{"formula": "free pair of neutral sodium and arsenic atoms", "case": "spin-polarized (unrestricted), lowest state found", "xc": "scalar-relativistic LDA", "remark": "unlike r2SCAN's", "net number of unpaired electrons at 1.6 Å": 0.00}
{"formula": "H in place of one Al atom 2.3 Å below the Al-terminated θ-CuAl2(001) surface", "case": "H sits at the side of the vacancy, whose formation is included", "xc": "r2SCAN+rVV10 on rescaled rev-vdW-DF2 geometries", "remark": "the same calculation in rev-vdW-DF2 missed its lab check on pure metals", "substitution energy (H taken from gaseous ½ H2, Al returned to solid Al) [eV]": 1.22, "segregation energy ΔE_seg referenced to a like site 4.7 Å beneath the surface (negative values favour this site) [eV]": -0.21}
{"formula": "amorphous Si3N4 with surface densities of 4.3 NH2 and 4.3 NH per nm²", "case": "reaction BuSH → SBu* + H* (by S-H scission, opening one of the surface's Si-N bonds; BuSH = butanethiol), 1.16 nm² periodic slab, gas held at 10 Pa", "xc": "transition-state theory on HSE06-D3(BJ)//r2SCAN+rVV10", "remark": "r2SCAN+rVV10 missed its lab check on sticking probabilities; its edge-sharing tetrahedra may be unusually reactive; one patch of a glass that a learned potential made; the product can fall back, so it assumes a further step that takes 1 s; the slab has a lower form; with estimated vibrations", "common logarithm of the net per-site reaction rate in s⁻¹ at 150 °C, competition from other reactions ignored": -5.9, "common logarithm of the net per-site reaction rate in s⁻¹ at 250 °C, competition from other reactions ignored": -7.5, "common logarithm of the net per-site reaction rate in s⁻¹ at 350 °C, competition from other reactions ignored": -8.6, "common logarithm of the net per-site reaction rate in s⁻¹ at 450 °C, competition from other reactions ignored": -9.3}
{"formula": "clean Cu(111)", "case": "reaction HfCl4 → HfCl3* + Cl* at a full inhibitor layer of butyl(dimethylamino)dimethylsilane (bound by SiMe2(nBu)(NMe2) → SiC8H20N* + ½ H2; 1.3 per nm²), in-plane cell area 1.48 nm²", "xc": "r2SCAN+rVV10", "remark": "not checked against measurements; the top may be a constrained point on the way into the layer", "ΔETS (vs. separated reactants) [eV]": -0.58, "inhibitor-induced shift in transition-state energy (inhibited minus uninhibited surface, each at its best site) [eV]": 0.54}
{"formula": "reaction MoCl* → Mo* + Cl* on Mo/N-terminated β-Mo2N(001)", "xc": "harmonic transition-state theory on RPBE//rev-vdW-DF2", "log10(kf/s⁻¹) at 200 °C": 3.6, "log10(kf/s⁻¹) at 300 °C": 5.1, "log10(kf/s⁻¹) at 400 °C": 6.2, "log10 of the reverse rate constant in s⁻¹ at 300 °C, per site at unit coverages": 11.7}
{"formula": "aqueous [La(C2H6O7P2)(H2O)6]⁺", "case": "square antiprismatic, singlet, ligand bound by 2 phosphoryl O, protonated at alcohol O and phosphoryl O ×2; ligand, in any protonation state: 1-hydroxyethane-1,1-diphosphonate", "xc": "ωB97M-V/SMD//B3LYP-D4 with no outer waters", "IAO-derived charge on the lanthanum atom [e]": 1.70, "intrinsic atomic orbital charge on the 1-hydroxyethane-1,1-diphosphonate ligand [e]": -1.40, "IAO group charge averaged over the water ligands [e]": 0.12, "q_IAO(most positive H) [e]": 0.432}
{"formula": "scandium trialuminide", "sg": "No. 221", "case": "Au dopant on a Sc site", "xc": "r2SCAN", "remark": "not checked against measurements", "Au impurity formation energy, referenced to bulk Au and bulk Sc [eV]": 2.65}
{"formula": "A-lanthana", "case": "pair made of a N dopant on an O site and a missing O atom, energetically preferred configuration in each charge state", "xc": "r2SCAN", "remark": "not checked against measurements", "V_rel (q = +1, EF = VBM) [Å3]": 4.1, "relaxation volume ΔV_rel of the +1 charge state, Fermi energy at the conduction band edge [Å3]": 4.4, "gradient of formation energy against tensile biaxial strain, (001) plane, charge +1, p-type limit (EF at VBM) [meV/%]": 48, "strain derivative of the defect formation energy for uniaxial stress along [100] (tensile strain positive), charge state +1, EF at the VBM, minimum over defect orientations [meV/%]": -2, "max. dE_f/dε over orientations (uniaxial stress ∥ [100], tensile ε > 0, q = +1, EF = E_VBM) [meV/%]": 15}